With HSE, we obtain for a Na-on-Ga substitution in beta-gallium oxide [C2/m] (minimum-energy configuration at every charge state) (remark: not checked against measurements) a defect relaxation volume in charge state -1 at E_F = E_VBM of 9.5 Å3 and a relaxation volume (charge state -1, electron reservoir at the CBM) of 2.1 Å3.

Calculations on an isolated slab with 6 metal-atom layers built from bulk ferroelectric Pca21 ZrO₂ in the (001) orientation (c-axis polarization, 27 Å² cell, 3 H₂O added to each surface, 1 H⁺ relocated from the positively poled to the negatively poled surface) with one-shot HSE06 on r2SCAN+rVV10 orbitals and geometries (remark: not checked against measurements; rough, as the bare film leaves this phase) yield a reaction energy per cell of the bare film taking up H₂O (negative when exothermic) of -6.063 eV.

Calculations on the aqueous equilibrium [Fe(H2O)6]³⁺ + C2H4N4 ⇌ [Fe(C2H5N4)(OH)(H2O)4]³⁺ + H2O (ligand, in any protonation state: 3-amino-1,2,4-triazole) with r2SCAN-D4/SMD//B3LYP-D4 with no outer waters (remark: the same calculation in ωB97M-V/SMD missed its lab check; the method's mean absolute error on like measurements is 8.8 log units) yield a log10 of the stability constant at 25 °C of 7.4.

Calculations on the gas-phase reaction TaF4Cl → TaF3Cl + F with ωB97M(2)//PBE0-D3(BJ) yield a BDE_298 of 567.0 kJ/mol.